Calculated properties

We ran DFT (r2SCAN) on copper substituted for silicon at the (111) twin boundary in MnP-structured NiSi (2.63 solutes per nm² of boundary) (remark: the solute's site lies off the boundary plane) and found that its shortest Cu-Si contact is 2.19 Å, its shortest Cu-Ni contact is 2.35 Å, its Cu solute Bader net charge is -0.14 e and its solute-induced expansion normal to the boundary (relative to the clean boundary) is -0.13 Å.